Computed values

With HSE06 ΔSCF on r2SCAN+rVV10 geometries, we obtain for a surface Zr atom (bonded to 6 O; 1.2 Å below the adsorbate-free surface's top heavy atom) beside the adsorbed product of the step O-H* + (O)2Zr(C5H5)(NMe2)* → (O)3Zr(C5H5)* + HNMe2 (earlier: ZrCp(NMe2)3 binds at O-H and loses NMe2 as HNMe2, then the grafted group loses NMe2 as HNMe2 to another O-H) on hydroxylated (-111) face of monoclinic-phase ZrO2 bearing 4.5 bridging OH groups per square nanometer (adsorption density 0.75 nm⁻²) (remark: its lab check passed, but had no case like this; the product may have lower forms; less sure for a transition metal in a compound) a core-level Zr 3d5/2 binding-energy shift (relative to the substrate's own line) of 0.63 eV.